Computed values

gaseous Mn(OH)(CO)3, name: tricarbonyl(hydroxo)manganese
functional: ωB97M-V//ωB97X-D3(BJ)
remark: not checked against measurements; far from the other functionals
adiabatic ionization energy: 6.75 eV

CN/θ-CuAl₂(001), Al-terminated surface, 1.46 nm² cell
functional: rev-vdW-DF2
remark: the surface itself rearranges; may be far too high, as forms that rebuild the surface were set aside
Φ at 9.6 adsorbates per nm²: 6.62 eV